Compound & Space group & Case & Theory & Remark & Result \\
\hline
V4O9 & Pnma & - & HSE & doubtful: the cell isn't fully relaxed & magnetic moment 0.15 μB per atom \\
intermetallic HfAuCuIn & F-43m, no. 216 & - & LDA & - & density of states within about 0.2 eV of the Fermi energy 0.329 states/eV per atom \\
KAlSeS & P-1, no. 2 & P-1 ordered phase, 43% dissimilar pairs & GGA-PBEsol & - & mh* (harmonic average over directions) 1.171 m0; ΔE relative to the C2 configuration -1.189 meV atom⁻¹ \\
hafnium ruthenium carbide (HfRu3C) & Pm-3m, no. 221 & under biaxial strain of -0.8% in the (110) plane & r²SCAN & - & mean atomic volume 13.2 Å^3/atom \\
intermetallic WIr4Ag3 & I4/mmm, no. 139 & - & PET-OMat-S (machine-learned potential) & - & mean atomic volume 15.8 Å^3/atom \\
calcium tantalum cobalt silicide (Ca2TaCo4Si3) & P-4m2, no. 115 & - & MS2 & doubtful: it includes the strain energy of another functional's geometry & heat of formation -0.31 eV/atom \\
intermetallic Sr2In6Ga & P-3m1, no. 164 & - & MACE-MPA-0 (machine-learned potential) & - & mean atomic volume 28.2 Å^3/atom \\
intermetallic Nb4Co3Ni3Al2 & Pm, no. 6 & - & AM05 & - & density of states within about 0.4 eV of the Fermi energy 1.206 states/eV per atom \\
TaW3Ni2 & Cmmm & - & LDA & - & mean atomic volume 13.9 Å^3/atom \\
AgCdPS4 & I-4 & on the lattice of NaCdPS4 & DD-RSH-CAM & - & computed band gap 3.31 eV \\
2H-TaS2 & P63/mmc, no. 194 & +1% biaxial strain in (0001), no Poisson relaxation & LDA & - & density of states within about 0.2 eV of the Fermi energy 0.801 states/eV per atom; ΔE vs. the undeformed cell 3.012 meV atom⁻¹; half-trace of the in-plane stress tensor (compression negative) 2.767 GPa \\
BaBi2O6 & P-31m & - & GGA-PBEsol & - & shear modulus (VRH average) 30.75 GPa; isotropic Young's modulus in the Voigt–Reuss–Hill (VRH) scheme 81.13 GPa; C11 154.3 GPa; C12 83.99 GPa; C13 44.10 GPa \\
Sn2HfS4Se2 & C2/m, no. 12 & - & r²SCAN+rVV10 & doubtful: it includes the strain energy of another functional's geometry & heat of formation -0.88 eV/atom \\
C3H20N4S10 & Fmm2 & - & rVV10 & - & mean atomic volume 13.7 Å^3/atom \\
ordered Cs1.5Rb0.5Se & P-4m2, no. 115 & - & LDA & - & incompressibility 18 GPa \\
Sb3Te4 & R-3m & - & r²SCAN+D3(BJ) & - & density of states within about 0.2 eV of the Fermi energy 0.491 states/eV per atom \\
uranium palladium carbide (U2PdC2) & I4/mmm, no. 139 & - & HSE & doubtful & mean atomic volume 16.4 Å^3/atom \\
Co3GeSi & Cmcm & -1.6% biaxial strain in the (001) plane & GGA-PBEsol & - & distance from silicon to the furthest atom in its first coordination sphere 2.378 Å; out-of-plane strain ε⊥ for the (001) orientation 1.369 % \\
intermetallic WMn2Zn & P4/mmm, no. 123 & - & HSE & doubtful & incompressibility 107 GPa \\
Mg6TiO8 & Fm-3m & +1% uniaxial strain along [001] & PET-OMAD-S (machine-learned potential) & - & mean atomic volume 10.1 Å^3/atom \\
intermetallic Au9AlSn2 & P4/mmm, no. 123 & - & GGA-PBEsol & - & density of states within about 0.4 eV of the Fermi energy 0.343 states/eV per atom \\
ScSe3 & Cmcm & - & vdW-DF2 & - & density of states within about 0.2 eV of the Fermi energy 0.170 states/eV per atom \\
intermetallic FeRh4AuGa2 & P4/mmm, no. 123 & +3% biaxial strain in (001), no Poisson relaxation & LDA & - & magnetic moment 0.52 μB per atom \\
intermetallic Co4CuPt3 & Cm, no. 8 & - & MS-B86bl & - & density of states within about 0.2 eV of the Fermi energy 0.631 states/eV per atom; spin polarisation in the vicinity of the Fermi level -52.21 %; maximum atom-resolved spin moment 2.014 μ_B \\